{"formula": "Sc₆TeSe₃S₂", "sg": "C2/m", "xc": "r²SCAN", "enthalpy of formation [eV per atom]": -1.79}
{"formula": "Rb₂CuBrCl₃", "sg": "Aea2", "xc": "r²SCAN+rVV10", "enthalpy of formation [eV per atom]": -1.61}
{"formula": "Na₄CuAgAs₂", "sg": "C2/m", "xc": "r²SCAN", "enthalpy of formation [eV per atom]": -0.47}
{"formula": "Ba₂AgSi", "sg": "Amm2", "xc": "r²SCAN", "enthalpy of formation [eV per atom]": -0.33}
{"formula": "Ca₃NiAu", "sg": "C2/m", "xc": "r²SCAN", "enthalpy of formation [eV per atom]": -0.38}
{"formula": "Li₆FeO₄", "sg": "P4₂/nmc", "xc": "r²SCAN+U", "enthalpy of formation [eV per atom]": -1.92}
{"formula": "Ce3CBi", "sg": "Pm-3m", "xc": "r²SCAN", "enthalpy of formation [eV per atom]": -0.63}
{"formula": "Cu₁₅Nb₂V₃S₂₀", "sg": "P-42m", "xc": "r²SCAN", "enthalpy of formation [eV per atom]": -0.71}
{"formula": "CrRhPt", "sg": "I4mm", "xc": "r²SCAN", "enthalpy of formation [eV per atom]": -0.28}
{"formula": "W₂Co₉Ni", "sg": "P4/mmm", "xc": "r²SCAN", "enthalpy of formation [eV per atom]": 0.13}
{"formula": "Y₂Sb", "sg": "P4/nmm", "xc": "r²SCAN+rVV10", "enthalpy of formation [eV per atom]": -0.99}
{"formula": "ordered Hf₀.₆₂₅Zr₀.₃₇₅", "sg": "Pmm2", "xc": "r²SCAN", "enthalpy of formation [eV per atom]": 0.01}
{"formula": "CsAuCl2", "sg": "R-3m", "xc": "r²SCAN+rVV10", "enthalpy of formation [eV per atom]": -1.24}
{"formula": "ordered Na₁.₅Li₀.₅BeH₄", "sg": "P-3m1", "xc": "r²SCAN", "enthalpy of formation [eV per atom]": -0.32}
{"formula": "RhIrZnGe", "sg": "F-43m", "xc": "r²SCAN", "enthalpy of formation [eV per atom]": -0.36}
{"formula": "Sr₂As", "sg": "Fm-3m", "xc": "r²SCAN+rVV10", "enthalpy of formation [eV per atom]": -1.07}
{"formula": "Zr₃PdAl₃Ge₂", "sg": "P-62m", "xc": "r²SCAN", "enthalpy of formation [eV per atom]": -0.73}
{"formula": "beta-Ni₃Sb", "sg": "Fm-3m", "expt.": "Ni3Sb (δ, Pmmn): formation enthalpy -75.3 kJ/mol", "xc": "r²SCAN", "enthalpy of formation [eV per atom]": -0.06}
{"formula": "Nb₃SiC", "sg": "Cmcm", "xc": "r²SCAN", "enthalpy of formation [eV per atom]": -0.71}
{"formula": "Sc₂ZnB₂", "sg": "Cmmm", "xc": "r²SCAN", "enthalpy of formation [eV per atom]": -0.61}
{"formula": "ScV₄Mn₅", "sg": "P4/mmm", "xc": "r²SCAN", "enthalpy of formation [eV per atom]": -0.17}
{"formula": "IrAu₂Sn₄", "sg": "C2/m", "xc": "r²SCAN", "enthalpy of formation [eV per atom]": -0.17}
{"formula": "ordered Hf₀.₅Zr₀.₅RhSb", "sg": "R3m", "xc": "r²SCAN", "enthalpy of formation [eV per atom]": -1.10}
{"formula": "Pr₈B₇Cl₇", "sg": "P-1", "xc": "r²SCAN", "enthalpy of formation [eV per atom]": -1.44}
{"formula": "BaSrMgSbAs", "sg": "Cmc2₁", "xc": "r²SCAN+rVV10", "enthalpy of formation [eV per atom]": -1.19}
{"formula": "LiCePO", "sg": "P4/nmm", "xc": "r²SCAN", "enthalpy of formation [eV per atom]": -2.14}
{"formula": "CaGdON", "sg": "P4/mmm", "xc": "r²SCAN", "enthalpy of formation [eV per atom]": -2.45}
{"formula": "Y₄Rh₉Ge₅", "sg": "R-3m", "xc": "r²SCAN", "enthalpy of formation [eV per atom]": -0.91}
{"formula": "NaCa₂TiCl₈", "sg": "P2/m", "xc": "r²SCAN+U+rVV10", "enthalpy of formation [eV per atom]": -2.32}
{"formula": "Ca₂Au", "sg": "Pnma", "xc": "r²SCAN", "enthalpy of formation [eV per atom]": -0.64}
{"formula": "BaHgP₂O₇", "sg": "P-1", "xc": "r²SCAN", "enthalpy of formation [eV per atom]": -2.38}
{"formula": "Y₂ZrZn₃", "sg": "P-3m1", "xc": "r²SCAN", "enthalpy of formation [eV per atom]": -0.32}